Task: estimate the r²SCAN result for AlSc3O6 (#148).
Answer: static dielectric constant used in the polaron calculation 13.2 and mode-averaged longitudinal polar-optical phonon energy 90 meV